{"compound": "Ni2LaGe2", "space_group": "I4/mmm, #139", "system": "(100) surface plane, 8.3 Å film", "method": "GGA-PBEsol", "WF [eV]": 4.0}
{"compound": "Pd4Se", "space_group": "P-42_1c, #114", "system": "(001) surface plane, 5.6 Å film", "method": "LDA", "WF [eV]": 5.2}